{"compound": "HfS2Br2", "space_group": "C2/m", "system": "(001)-plane biaxial strain: +1.5%", "method": "MGGAC", "calculated band-gap energy [eV]": 2.11}
{"compound": "Ta2IrAl5", "space_group": "C2/m", "system": "+2.4% uniaxial strain along [010]", "method": "TASK", "calculated band-gap energy [eV]": 0.00}